First-principles data

r2SCAN on HSE06 geometries gives the (Sc_Zr–V_O) defect complex in monoclinic zirconium oxide [P2₁/c] (charge 0, spin 1/2, on the O site with 3 Zr at a mean 2.09 Å, about C1 symmetry, nucleus: Sc with 6 O at 2.06 to 2.22 Å, part of the defect, 4.16 Å from the atom with the most spin) (remark: not checked against measurements) a CQ(⁴⁵Sc) of -29.2 MHz.

r2SCAN+rVV10 predicts that XeF2 adsorbed on aminated monoclinic HfO2(001), with 3.8 bridging NH2 and 3.8 bridging OH per nm² (coverage 0.95 per nm², intact) (remark: the surface is metastable, as it has a lower form; at best metastable, as a reacted form is lower in r2SCAN+rVV10) has an adsorption-induced deformation energy of the surface of 0.14 eV, an adsorbate distortion energy of 0.03 eV, an interaction energy between the deformed adsorbate and the deformed surface of -0.80 eV, a dispersion component of the adsorption energy from the nonlocal correlation functional of -0.28 eV, a change in zero-point vibrational energy on adsorption of 0.01 eV and a highest harmonic vibrational frequency of the adsorbate of 530 1/cm.

r2SCAN on r2SCAN+rVV10 geometries gives reacted MoF6 (split into F5MoO (with O from the slab, on Zn) and F (on Zn)) on fluorinated wurtzite ZnO(101̄0) with 11.9 F per nm² (0.75 nm⁻² coverage) (remark: the surface is metastable, as it has a lower form; other products may be lower) a vacuum level with the adsorbate relative to that of the adsorbate-free surface of -0.09 eV.

r2SCAN+rVV10 gives a surface Cu atom (bonded to H and 9 Cu, and to Si of the adsorbate; 0.1 Å above the adsorbate-free surface's top heavy atom) beside the adsorbed product of the step SiH3* → SiH2* + H* (earlier: SiH4 dissociates at its bond to H) on pristine Cu(111) (1.14 nm⁻² coverage) (remark: the product may have lower forms) an interatomic distance between bonded Cu and H atoms of 1.71 angstrom, a minimum Cu–Cu bond length of 2.48 angstrom, a longest Cu-Cu bond distance of 2.66 angstrom and a d(Cu–Si_ads) of 2.31 angstrom.

HSE06 gives an O dangling bond (backed by one Si) with added F near the interface of SiO2 on Si(001) (model 2) (3.8 Å into the amorphous SiO2 from interface 2) (remark: one site in one model; its depth differs with its charge; the site was built around H, so may be tight; a lower structure may be missing; the passivant doesn't stay bonded at the defect; the defect moves or rebonds away from this site; not checked against measurements) a binding energy of F relative to a free F atom (positive if bound), charge state -1 before and after binding of 2.69 eV, a fluorine binding energy referenced to the free atom for a Fermi level at the silicon valence band edge (positive when bound) of 2.69 eV, an Eb vs. free F atom (EF at Si midgap, positive if bound) of 2.69 eV and a binding energy relative to an isolated F atom with the Fermi level at the Si conduction band minimum (positive = bound) of 2.69 eV.

RPBE predicts that an ordered alloy with Ir on 1 of 16 Ru sites in Ru [P63/mmc] (neutral Ru15Ir cell of symmetry P-6m2, in tension along [0001], other stresses relaxed) has a true tensile stress σ at ε = 10.4% of 38.6 GPa, a true tensile stress σ at ε = 11.2% of 39.1 GPa, a true tensile stress σ at ε = 12.5% of 39.0 GPa and a true tensile stress σ at ε = 15% of 37.7 GPa.

harmonic transition-state theory on r2SCAN+rVV10//rev-vdW-DF2 gives the SiH₃SiHSiH₃–H bond-breaking step Si₃H₈* → SiH₃SiHSiH₃* + H* on Ni-terminated δ-Ni₂Si(100) (b < a < c) with 13.4 Si nm⁻² preadsorbed (periodic surface cell of 1.05 square nanometres) (remark: the same calculation in rev-vdW-DF2 missed its lab check on clean surfaces' barriers; the surface itself rearranges) a log10 of the reverse rate constant in s⁻¹ at 300 °C, per site at unit coverages of -6.3.

r2SCAN+rVV10 predicts that a C atom (in a molecule with no bond to the surface; bonded to 3 H and N; C-N 1.45 Å; one of 7 alike) of intact adsorbed Sn(NMe2)4 on α-cristobalite SiO2(101) with 2.4 OSiMe3 and 2.4 OH per nm² (coverage 0.61 per nm²) (remark: one of several forms of this termination; at best metastable, as a reacted form is lower) has a smallest bond length d(C–H) of 1.09 angstrom, a maximum C–H bond length of 1.10 angstrom and a z − z(top heavy atom of the adsorbate-free surface) of 1.3 angstrom.

PBE0-D3(BJ)//ωB97X-D3(BJ) gives the gas-phase proton-transfer reaction Ni(CH₂CHCH₂)₂ + PH₃ → Ni(CH₂CHCH₂)(PH₂) + CH₃CHCH₂ (remark: the same calculation in ωB97M-V missed its lab check on transition metals' reaction enthalpies) a ΔH_rxn at 298 K of 61.1 kJ/mol.

optB88-vdW//rev-vdW-DF2 predicts that the reaction Ni(Cp)* → Ni(cyclo[CCHCHCHCH])* + H* on Al/Ni-terminated NiAl(110) precovered with 3.2 I per nm² (periodic surface cell of 0.94 square nanometres) (remark: the same calculation in rev-vdW-DF2 missed its lab check on clean surfaces' barriers; an adsorbate's ring lies on the surface, and has nearly left its metal; the barrier may be too high, as the path starts above the reactants' lowest state) has a reverse barrier height, Eb,rev, from products at infinite separation on the surface of 1.05 eV.

optB86b-vdW on r2SCAN geometries gives vacancy-mediated titanium diffusion in tetragonal IrO₂ (iridium(IV) oxide) [P4₂/mnm] (replacing iridium, with an iridium-site vacancy as its partner) (remark: the same calculation in r2SCAN missed its lab check; a lower path may be missing) a diffusion activation energy at constant vacancy concentration of 4.45 eV.

r2SCAN+rVV10 predicts that the etch step (*F)(*P)(*PF)2InF2 → the surface without it + InF3(g) (InF3 leaving; once the site has reacted with 3 F2) on bare InP(110) (1.47 nm² cell) (remark: not checked against measurements; a lower path may exist; it's only for a move to another site; other bonds change too; the saddle may be that of another motion) has a maximum energy climb along the path through desorption, from any state to a later one of 2.70 eV.

rev-vdW-DF2 predicts that the band of the antisymmetric La-O stretch of O bonded to three La (one mode per cell) on fluorinated hexagonal La2O3(0001), with 15.0 F per nm² (slab model with a cell area of 1.2 nm²) (remark: such values missed their lab check in r2SCAN+rVV10; one of several forms of this termination) has a harmonic wavenumber of 475 1/cm.

HSE06 predicts that an extra H2O (molecular or dissociated to form two hydroxyls) in amorphous Ga₂O₃ (mean over sites next to voids) (remark: a learned potential made the glass; not checked against measurements, and a related check on crystals missed) has an energy difference ΔE (two hydroxyls minus intact molecule) of -0.43 eV.

PBEsol on HSE06 geometries gives the (Zn_Al–Zn_Al) defect complex in sapphire (aluminium oxide) (charge +1, spin 3/2, about C1 symmetry, nucleus: O with 3 Al at 1.89 to 1.98 Å and 1 Zn at 2.09 Å, 2.57 Å from the atom with the most spin) (remark: the ground state is unsure) an isotropic ¹⁷O hyperfine constant A_iso of -6.43 MHz, an electron–nuclear dipolar coupling constant T for ¹⁷O (A∥ = A_iso + 2T) of -12.5 MHz, a ¹⁷O quadrupolar coupling constant CQ of -3.88 MHz and an atomic spin population (Voronoi partitioning) of 0.239 electrons.

PBE0-D3(BJ) on r2SCAN+rVV10 geometries gives the reaction Si-N + HCl → Si-Cl + H-N of one molecule with one Si-N bond in amorphous-phase Si₄O₅N₂ (one site chosen for a low-lying TS, d(Si–N) = 1.62 Å, ∠Si–N–Si = 142°, 4 N on the attacked Si, 2 Si on the leaving N) (remark: barely checked against measurements; a learned potential made the glass; probably about 0.2 eV too low, to judge by coupled cluster on molecules; the attacked bond doesn't fully break) a relative TS energy ΔETS (w.r.t. the gas-phase reactant and guest-free glass) of -0.37 eV.

r²SCAN gives an In atom (neighbours O at 2.13, 2.14, 2.17, 2.25 and 2.30 Å; H at 1.94 Å; nearest metal In at 3.16 Å; 1.94 Å from the defect) at an O vacancy holding one H (charge 0; as H on metal; the missing O was bonded to 3 In; nearest metals In at 2.0 Å, In at 2.1 Å, Ga at 2.4 Å, In at 2.6 Å and Ga at 3.1 Å) in amorphous In-Ga-Zn-O (In:Ga:Zn = 2:3:1) (remark: a learned potential made the glass; it may ionize in a larger cell; this form is never the stable one in HSE06) a Ns↑ − Ns↓ in the atom's PAW sphere of 0.009 electrons, a p contribution to the atom's net spin in its projector augmented-wave (PAW) sphere of 0.009 electrons and an on-site d spin population (PAW sphere) of 0.003 electrons.

transition-state theory with Eckart tunneling on ωB97M-V//ωB97X-D3(BJ) gives the gas-phase addition pathway from MoO₂Cl₂ + H₂S to MoO(OH)(SH)Cl₂ (remark: not checked against measurements; may be far slower at low pressure) a decadic logarithm of the reaction rate constant in cm³ per molecule per second at 100 °C in the high-pressure limit of -26.5, a decadic logarithm of the reaction rate constant in cm³ per molecule per second at 200 °C in the high-pressure limit of -24.0, a decadic logarithm of the reaction rate constant in cm³ per molecule per second at 300 °C in the high-pressure limit of -22.2 and a decadic logarithm of the reaction rate constant in cm³ per molecule per second at 400 °C in the high-pressure limit of -20.9.

r2SCAN on HSE06 geometries predicts that the (Hᵢ–Hᵢ) defect complex in quartz-type germanium oxide (charge +1, spin 1/2, about C1 symmetry, nucleus: H with 1 O at 0.98 Å, part of the defect, 2.81 Å from the atom with the most spin) (remark: this charge is never the stable one) has a ¹H Fermi contact coupling of 27.1 MHz, a T(¹H) (A∥ = A_iso + 2T) of 6.17 MHz and an atomic spin population (Voronoi partitioning) of 0.019 electrons.

LAK on r2SCAN geometries gives the O atom (of those within 4 Å) whose 1s level changes most at an O vacancy (charge +2) in amorphous In-Zn-O with In:Zn = 1:3 (remark: such values missed their lab check; a learned potential made the glass; some sites include a lasting rearrangement of the glass) a site-averaged magnitude of C_Q for ¹⁷O (34 sites) of 2.57 MHz, a smallest absolute ¹⁷O NQCC (C_Q) of 34 oxygen sites of 1.19 MHz, an upper end of the range of ¹⁷O C_Q magnitudes across 34 sites of 4.58 MHz, a 1σ variation over 34 sites in the unsigned ¹⁷O NMR quadrupolar coupling C_Q of 0.76 MHz, an average magnitude of C_Q = e²qQ/h for ¹⁷O over the 8 sites with a bonding environment of 2 In and 2 Zn of 2.50 MHz and an average magnitude of C_Q = e²qQ/h for ¹⁷O over the 14 sites with a bonding environment of 1 In and 3 Zn of 2.26 MHz.

harmonic transition-state theory on rev-vdW-DF2 gives the reaction Ir(MeCp)(chd)* → Ir(cyclo[CH2CHCHCHCHCH])(MeCp)* + H* on Ir(211) precovered with 7.7 O per nm² (1.82 nm² cell, chd: 1,3-cyclohexadiene) (remark: this method missed its lab check on clean surfaces' barriers; the barrier may be far too high, as the path may not begin at the reactant's lowest pose; may be too fast, as any rise to the separated fragments isn't counted) a log10 γ (reaction probability per gas-phase collision with the surface, no blocking by the layer, 300 °C) of 0.0.

r²SCAN predicts that the Σ3 (111)[11̄0] symmetric tilt CSL boundary in CsCl-type IrAl with Ir substituted by Ni (lowest-energy site, one solute atom per 0.62 nm²) has a shortest Ni-Al distance from the solute of 2.39 angstrom, a shortest Ni-Ir distance from the solute of 2.56 angstrom, a Bader charge of the Ni solute of -1.19 e, a Hirshfeld-projected local moment on the Ni impurity atom of 0.00 Bohr magnetons and a Voronoi volume of the Ni solute of 13.5 Å^3.

HSE06 gives Nb_Pb in rock salt lead sulphide (remark: this method missed its lab check on levels) an emission linewidth at 300 K for hole capture by the +2 charge state of 0.28 eV.

r2SCAN molecular dynamics gives one impact of a neutral 50 eV Ar atom on reconstructed bare β-Si₃N₄(0001) (normal incidence, impact parameters 0.67 Å to N (0.5 Å deep) and 1.64 Å to Si (0.9 Å deep), slab at 0 K, depth measured from the topmost host atom, positive inward) (remark: one trajectory, not a mean) a depth z of the projectile 31.3 fs into the simulation of 0.92 angstrom, a depth z of the projectile 58.4 fs into the simulation of 2.18 angstrom, a depth z of the projectile 127.4 fs into the simulation of 0.75 angstrom, a depth z of the projectile 168.5 fs into the simulation of -1.05 angstrom and a depth z of the projectile 207.4 fs into the simulation of -3.02 angstrom.

harmonic transition-state theory on rev-vdW-DF2 gives the reaction dmap* → CH3N(CH2)CH2CH(CH3)O* + H* on Al/Cu-terminated θ-CuAl2(101) (dmap: 1-dimethylamino-2-propoxide) (remark: this method missed its lab check on barriers) a log₁₀ of the forward rate constant kf (s⁻¹) at 200 °C of -3.5, a log₁₀ of the forward rate constant kf (s⁻¹) at 300 °C of -0.6 and a log₁₀ of the forward rate constant kf (s⁻¹) at 400 °C of 1.4.

r2SCAN+rVV10//rev-vdW-DF2 predicts that atomic H adsorbed on Co/Si-terminated CoSi(100) precovered with 4.3 PF3 per nm² (1.17 nm² cell) (remark: the same calculation in rev-vdW-DF2 missed its lab check on clean surfaces; the slab's lower magnetic state isn't used) has an energy of formation from H₂(g) of -0.31 eV and a weakening of adsorption relative to the clean surface (positive if weaker) of -0.03 eV.

ωB97M-V/SMD//B3LYP-D4 predicts that Si-C bond rupture in the SiF₃-CH₂Cl model cluster by OH⁻(aq), representing a pristine or plasma-processed low-k film (associative pathway, 3 additional explicit waters, etchant concentration 1 mol/L) (remark: this method missed its lab check) has a reactant complex (RC) electronic energy relative to infinitely separated reactants of -22.2 kJ/mol, a ΔEel (separated reactants → INT1 adduct) of -147.4 kJ/mol, a ΔEel(TS2, Si–O formation) vs. separated reactants of -119.5 kJ/mol, a ΔEel(separated reactants → adduct IM2) of -124.0 kJ/mol, an electronic energy change from the separated reactants to the third transition state, in which the Si–C bond is cleaved and H is transferred of -16.6 kJ/mol and an electronic energy of the post-reaction complex with respect to the separated reactants of -245.9 kJ/mol.

HSE06 on r2SCAN geometries predicts that an O atom (bonded to 3 In and 1 Zn; 2.38 Å from the defect) at an O vacancy (charge +2; the missing O was bonded to 2 In and 1 Ga; nearest metals Ga at 1.7 Å, In at 2.1 Å, In at 2.3 Å, In at 3.2 Å and Ga at 3.3 Å) in amorphous In-Ga-Zn-O (In:Ga:Zn = 3:1:1) (remark: such values missed their lab check; a learned potential made the glass) has a nuclear quadrupole coupling constant C_Q of ¹⁷O of -1.69 MHz.

HSE06 predicts that interstitial H near the a-HfO₂/a-In₂O₃ interface (depth of 2.3 Å in amorphous In₂O₃ from interface 1, 1 O neighbor(s) in charge state +1, 2 In neighbor(s) in charge state -1, EF = E_VBM of a-In₂O₃, referenced to molecular H₂) (remark: one site in one model; includes a wider rearrangement of the stack; not checked against measurements) has a formation energy of the +1 charge state of -3.31 eV.

HSE06 ΔSCF on r2SCAN+rVV10 geometries gives a surface N atom (bonded to 3 Ga, and to C of the adsorbate; level with the adsorbate-free surface's top heavy atom) beside reacted W(CO)6 (split into C6O5W (on Ga and N) and O (on Ga)) on clean GaN(101̄0) (1.01 nm⁻² coverage) (remark: its lab check passed, but had no case like this; other products may be lower) a N 1s binding energy (referenced to the vacuum level of the adsorbate-free surface, calibrated to one measured line) of 402.80 eV and a N 1s binding energy shift relative to the substrate peak of 1.01 eV.

r²SCAN predicts that an O atom (bonded to 3 In; 3.18 Å from the defect) at interstitial H (charge +1; as a hydroxyl; nearest metals Zn at 2.3 Å, In at 2.6 Å, In at 2.7 Å, In at 2.7 Å and In at 2.8 Å) in amorphous In-Zn oxide (In:Zn = 2:1) (remark: such values missed their lab check; a learned potential made the glass; the structure isn't a minimum in HSE06) has a nuclear quadrupole coupling constant C_Q of ¹⁷O of 3.46 MHz and an asymmetry ηQ of the quadrupole coupling tensor of 0.18.

LAK on r2SCAN geometries gives AlSb (F-43m) with S on 3.12% of the Sb sites (5.4×10²⁰ cm⁻³) (periodic array of neutral dopants, at the undoped r2SCAN+rVV10 lattice, no spin-orbit coupling) (remark: not checked against measurements; its carriers are neither clearly free nor bound) an undoped-host L-valley offset EL − Ec of 0.216 eV and a conduction band energy at the Γ point with respect to the CBM in the pristine host of 0.706 eV.